r2SCAN predicts that CuPdAu10 (C2/m) (remark: doubtful: it includes the strain energy of another functional's geometry) has a ΔE$_{mix}$ vs. Cmmm PdAu$_{5}$ and Cmmm CuAu$_{5}$ of 6.667 meV per atom.